Within PBE, the neutral v_Al defect in Al1 V3 (space group #223) (in the vanadium-rich limit, using a cell of 32 atoms) is found to have a ΔE_f of 3.10 eV. The neutral V_Sc defect in In1 N3 Sc2 (space group #164) (+3% biaxial strain in the (0001) plane (cubic {111}), 24-atom supercell, referenced to the pure elements) was studied in PBE (remark: doubtful: it includes the strain energy of another functional's geometry), where its ΔE_f equals 8.76 eV. The neutral H_i defect in Ag1 Bi1 Cs2 F6 (space group #225) (30 atoms per supercell, pure elements as reference) was studied in r2SCAN, where its ΔE_f equals 2.15 eV. The neutral V_Si defect (next to 1 Ge and 3 Sn) in ordered Si0.5Ge0.25Sn0.25 (space group #156) (36 atoms per supercell, pure elements as reference) was studied in SCAN (remark: doubtful: it includes the strain energy of another functional's geometry), where its ΔE_f equals 1.10 eV. Within r²SCAN+D3(BJ)-ATM, the neutral V_O defect (next to 1 Al and 3 Zn) in Al1 O4 Sc1 Zn1 (space group #160) (biaxial ε_∥ = -3%, (0001) plane in the ordered lattice's basis, cell size 28 atoms, μ_i at pure-element values) is found to have a ΔE_f of 4.30 eV. Within r2SCAN, the neutral V_Zn defect (site 2 of 2) in ordered Mg0.25Zn0.75O (space group #25) (32 atoms per supercell, pure elements as reference) is found to have a ΔE_f of 6.28 eV. A neutral Ta vacancy (site 3 of 3) in Ta3MoSe8 (space group P1) (24-atom cell, from the pure elements) was studied in optB88-vdW (remark: doubtful: it includes the strain energy of another functional's geometry), where its ΔE_f equals 3.41 eV. The neutral V_S defect in ordered MgS0.5Te0.5 (space group #156) (36 atoms per supercell, pure elements as reference) was studied in LDA (remark: doubtful: it includes the strain energy of another functional's geometry), where its ΔE_f equals 4.40 eV. Within r²SCAN+rVV10, the neutral V_Te defect (site 3 of 5) in ordered W0.25Mo0.75Se0.75Te1.25 (space group #6) (24 atoms per supercell, pure elements as reference) (remark: doubtful: it includes the strain energy of another functional's geometry) is found to have a ΔE_f of 2.62 eV. A neutral Sc interstitial in ScInGa2O6 (space group R3) (40-atom cell, from the pure elements) was studied in SevenNet-0 (machine-learned potential), where its ΔE_f equals 0.12 eV. Within TPSS, the neutral Al_Cu defect in Al4 Cu1 Rh1 (space group #97) (24 atoms per supercell, pure elements as reference) (remark: doubtful: it includes the strain energy of another functional's geometry) is found to have a ΔE_f of 0.42 eV. The neutral Pd_Se defect in Pd1 S1 Se1 (space group #14) (24 atoms per supercell, pure elements as reference) was studied in LDA (remark: doubtful: it includes the strain energy of another functional's geometry), where its ΔE_f equals 1.47 eV.